Simulation summary

When the (110) surface of RhNi4Al5 [#123] (8.2 Å thick layer) is calculated with HSE03, the work function Φ is 4.80 eV.
We ran DFT (PBEsol) on a thin (110)-oriented layer of WRh8 (roughly 11 Å in thickness, a {100} face of the cubic parent, outermost rhodium substituted with platinum) and found that its work function Φ is 5.37 eV.